Computed values

We ran HISS on substitutional Ge on the Ga site in GaIrV6 in Pm-3 (site fraction 1/4) and found that its electronic density of states near the Fermi level (within about 0.4 eV) is 0.589 states/eV per atom.
We ran DFT-PBEsol on Co6RuZn in P4/mmm (remark: doubtful) and found that its electronic density of states near the Fermi level (within about 0.4 eV) is 1.576 states/eV per atom.
We ran DFT-PBEsol on substitutional Cd on the Pd site in PdV2 in Fd-3m (site fraction 1/8) and found that its electronic density of states near the Fermi level (within about 0.4 eV) is 0.941 states/eV per atom.
We ran DFT-PBEsol on neutral Te on the Ir site in IrLa4PdTe2 in P2/m (cell size N_atoms = 32) and found that its electronic density of states near the Fermi level (within about 0.4 eV) is 0.658 states/eV per atom.
We ran DFT-PBEsol on a neutral native Pt interstitial in Ga3Pt3Sc in R-3 (cell size N_atoms = 28) and found that its electronic density of states near the Fermi level (within about 0.4 eV) is 0.358 states/eV per atom.
We ran DFT (r2SCAN) on a neutral Si monovacancy (11-fold site) in Pt3Si4Zr2 in P21/c (cell size N_atoms = 36) (remark: doubtful: the cells may differ in a second way, such as a distortion that only some of them made, so their differences needn't come from the stated change) and found that its electronic density of states near the Fermi level (within about 0.4 eV) is 0.376 states/eV per atom.
When a neutral C interstitial in CaLa4Se5 in I4/m (30-atom cell) is calculated with r²SCAN+SOC, the electronic density of states near the Fermi level (within about 0.4 eV) is 0.416 states/eV per atom.
We ran HSE12 on neutral Ti on the In site in InTi2W in P4/mmm (cell size N_atoms = 32) and found that its electronic density of states near the Fermi level (within about 0.4 eV) is 0.423 states/eV per atom.
When a neutral native Ba interstitial in Au2BaGeSn in P4/nmm (cell size N_atoms = 30) is calculated with hybrid DFT (HSE06), the electronic density of states near the Fermi level (within about 0.4 eV) is 0.325 states/eV per atom.
When substitutional Hf on the La site (3-fold site) in La5Ru2Zn in Fmmm (site fraction 1/20) is calculated with HISS, the electronic density of states near the Fermi level (within about 0.4 eV) is 0.733 states/eV per atom.
When a neutral native Ga interstitial in Ga4InPSb4 in R3m (cell size N_atoms = 30) is calculated with hybrid DFT (HSE06), the electronic density of states near the Fermi level (within about 0.4 eV) is 0.165 states/eV per atom.
We ran DFT-PBEsol on a neutral Ni-on-Pt antisite (next to 2 Fe, 6 Ni and 4 Pt) in FePt3Ni2 in Cmmm (36-atom cell) and found that its electronic density of states near the Fermi level (within about 0.4 eV) is 1.219 states/eV per atom, its spin polarization ratio near the Fermi energy is -34.11 %, its total magnetic moment per cell is 32.83 μ_B and its max. atomic spin moment ms is 3.059 μ_B.